Simulation summary

* a shorted capacitor of polar (Pca21) Hf0.5Zr0.5O2 (111) between Ir(111) electrodes, 6 cation planes thick, ordered alloy, fcc Ir strained to fit the film, abrupt single-domain model, polarization counted from cubic fluorite, with 1/2 O removed and 1/2 N added for each outermost cation at its top interface, polarized toward the top interface, at the interface that the polarization points away from: r²SCAN+rVV10 (remark: not checked against measurements) O(film)–Ir(electrode) contacts per unit interface area 8.8 per nm², minimum d(O–Ir) across the interface (film O, electrode Ir) 1.98 angstrom, ⟨d⟩ of O(film)–Ir(electrode) contacts 2.18 angstrom, Hf(film)–Ir(electrode) contacts per unit interface area 15.5 per nm², minimum d(Hf–Ir) across the interface (film Hf, electrode Ir) 2.98 angstrom, ⟨d⟩ of Hf(film)–Ir(electrode) contacts 3.45 angstrom